{"formula": "P-6m2 NbN(10-10) on Fm-3m Pd(100)", "xc": "r2SCAN+rVV10", "work of separation per unit area [J m-2]": 2.72, "shortest distance across the interface [angstrom]": 2.03, "contact potential difference Φ(film) − Φ(substrate) [eV]": 0.356}
{"formula": "NaCl(100) covered by RbF(100)", "xc": "r2SCAN+rVV10", "work of separation per unit area [J m-2]": 0.384, "shortest distance across the interface [angstrom]": 2.65, "potential step due to the interface dipole [eV]": -1.82}
{"formula": "TiO₂(101) [I4₁/amd] covered by hexagonal GaN(112̄0), lattice match 2", "xc": "r2SCAN+rVV10", "work of separation per unit area [J m-2]": 0.875, "shortest distance across the interface [angstrom]": 1.92, "potential step due to the interface dipole [eV]": 0.187}
{"formula": "hexagonal C(0001) covered by Hf(0001)", "xc": "r2SCAN+rVV10", "work of separation per unit area [J m-2]": 1.68, "shortest distance across the interface [angstrom]": 2.34, "contact potential difference Φ(film) − Φ(substrate) [eV]": 0.301}